crystal; symmetry; system; method; result
Pb2Cd3SeTe4; I4mm; at 1.5 GPa; DFT (r2SCAN); volumetric strain -2.959 %
Pd-Pt-Ni compound Pd2PtNi9; P4/mmm; -; EAM (force field); minimum optical phonon frequency ω_min at the Γ point (imaginary modes negative) 81.12 cm^-1